{"formula": "Sn on Ga's site with added H near the interface of amorphous SiO2 on β-Ga2O3(-201)", "case": "2.6 Å into β-Ga₂O₃ from interface 1", "xc": "TASK", "remark": "one site in one model; shallow levels aren't counted; includes a wider rearrangement of the stack; its depth differs with its charge", "lowest-formation-energy charge state, EF at VBM of β-Ga₂O₃ [e]": 2, "stable charge with the Fermi level at the CBM of β-Ga₂O₃ [e]": 0.00}
{"formula": "V_O + S near the interface of amorphous Al₂O₃ on beta-Ga₂O₃(2̄01)", "case": "1.1 Å into β-Ga₂O₃ from interface 1", "xc": "r2SCAN", "remark": "one site in one model; shallow levels aren't counted", "lowest-formation-energy charge state, EF at VBM of β-Ga₂O₃ [e]": 2, "stable charge with the Fermi level at the CBM of β-Ga₂O₃ [e]": 0.00}